Computed values

| Crystal | Symmetry | Theory | Result |
|---|---|---|---|
| Rb2K2ZnBi2 | R-3m | r2SCAN shifted to the HSE06 gap + spin-orbit coupling | refractive index extrapolated to infinite wavelength 2.55; ε_inf 6.52; real part of the complex refractive index at 589 nm 3.05; optical birefringence (λ → ∞) 0.676; double refraction for 589 nm light 0.911; photon energy hν at the 1 per micron onset of direct absorption 1.27 eV |
| RuTeSe | Fdd2, No. 43 | r2SCAN shifted to the HSE06 gap | refractive index extrapolated to infinite wavelength 4.03; ε_inf 16.2; real part of the complex refractive index at 589 nm 4.94; optical birefringence (λ → ∞) 0.422; double refraction for 589 nm light 0.808; photon energy hν at the 1 per micron onset of direct absorption 1.48 eV |
| BaAg2PbF8 | I-4, No. 82 | r2SCAN shifted to the HSE06 gap | refractive index extrapolated to infinite wavelength 1.75; ε_inf 3.07; real part of the complex refractive index at 589 nm 1.94; optical birefringence (λ → ∞) 0.045; double refraction for 589 nm light 0.055; photon energy hν at the 1 per micron onset of direct absorption 2.09 eV |
| RbAlTi3O8 | Cm, No. 8 | r2SCAN shifted to the HSE06 gap | refractive index extrapolated to infinite wavelength 2.12; ε_inf 4.48; real part of the complex refractive index at 589 nm 2.18; optical birefringence (λ → ∞) 0.137; double refraction for 589 nm light 0.152; Abbe number 24 |
| C14H16N4O3 | P-1, No. 2 | r2SCAN+rVV10 shifted to the HSE06 gap | refractive index extrapolated to infinite wavelength 1.81; ε_inf 3.26; real part of the complex refractive index at 589 nm 1.87; optical birefringence (λ → ∞) 0.478; double refraction for 589 nm light 0.580; Abbe number 15 |
| Y4C7 | P21/c, No. 14 | r2SCAN shifted to the HSE06 gap | refractive index extrapolated to infinite wavelength 3.33; ε_inf 11.1; real part of the complex refractive index at 589 nm 3.66; optical birefringence (λ → ∞) 0.780; double refraction for 589 nm light 0.115; photon energy hν at the 1 per micron onset of direct absorption 1.36 eV |
| Li2(SH)(SeH) | Pm, No. 6 | r2SCAN shifted to the HSE06 gap | refractive index extrapolated to infinite wavelength 1.80; ε_inf 3.24; real part of the complex refractive index at 589 nm 1.84; optical birefringence (λ → ∞) 0.073; double refraction for 589 nm light 0.074; Abbe number 29 |
| NbP2Se8 | P-4n2 | r2SCAN+rVV10 shifted to the HSE06 gap | refractive index extrapolated to infinite wavelength 2.68; ε_inf 7.20; real part of the complex refractive index at 589 nm 3.03; optical birefringence (λ → ∞) 0.268; double refraction for 589 nm light 0.407; photon energy hν at the 1 per micron onset of direct absorption 1.84 eV |
| C16H10AgClN4O6 | P-1, No. 2 | r2SCAN+rVV10 shifted to the HSE06 gap | refractive index extrapolated to infinite wavelength 1.84; ε_inf 3.39; real part of the complex refractive index at 589 nm 1.92; optical birefringence (λ → ∞) 0.584; double refraction for 589 nm light 0.705; Abbe number 13 |
| KZn(BH4)3 | R3 | r2SCAN shifted to the HSE06 gap | refractive index extrapolated to infinite wavelength 1.52; ε_inf 2.31; real part of the complex refractive index at 589 nm 1.54; optical birefringence (λ → ∞) 0.047; double refraction for 589 nm light 0.051; Abbe number 48 |
| Li6BeZrF12 | I41/amd | r2SCAN shifted to the HSE06 gap | refractive index extrapolated to infinite wavelength 1.43; ε_inf 2.05; real part of the complex refractive index at 589 nm 1.44; optical birefringence (λ → ∞) 0.007; double refraction for 589 nm light 0.007; Abbe number 100 |
| SrCuO2(O2) | P-1, No. 2 | r2SCAN shifted to the HSE06 gap | refractive index extrapolated to infinite wavelength 2.22; ε_inf 4.94; real part of the complex refractive index at 589 nm 2.45; optical birefringence (λ → ∞) 0.554; double refraction for 589 nm light 0.697; Abbe number 5.3 |